| Crystal | Symmetry | System | Functional | Remark | Electron effective mass [m₀] |
|---|---|---|---|---|---|
| Hg3 Mg2 Te5 | I-4m2 | - | r²SCAN+rVV10 | - | 0.07 |
| Cd1 Co1 Cs1 H6 | P312 | - | MN12-L | - | 0.68 |
| C4HN5 | P21/c | - | r²SCAN+rVV10 | - | 2.42 |
| Sc2Si4O11 | P-1 | - | r²SCAN+D3(BJ) | - | 1.62 |
| Al4 Ge1 S10 Zr1 | Amm2 | - | GGA-PBEsol | doubtful | 0.74 |
| CdBe3Se2Te2 | R3m | - | GGA-PBEsol | - | 0.18 |
| C14H12O8S4 | P-1 | - | r²SCAN+D3(BJ) | doubtful: the result may have an error that comes from the set-up or the analysis | 3.14 |
| Ba1 Ca1 O6 Ti2 | Amm2 | +1.5% biaxial strain parallel to (010) | GGA-PBEsol | - | 0.74 |
| Ac1 Bi1 Cd2 O6 | R3 | -2.4% biaxial strain parallel to (0001) | mBJ | - | 0.44 |
| SnC2N2Se2 | P-1 | at 1 GPa | MS1 | - | 1.30 |
| BaSe | Pm-3m | - | GLLB-SC | - | 0.37 |
| B3 In1 N4 | Cm | - | HLE17 | - | 0.41 |